Li2SnGeS4 [Cm] was studied in HSE06, where its average electron effective mass equals 0.39 m0.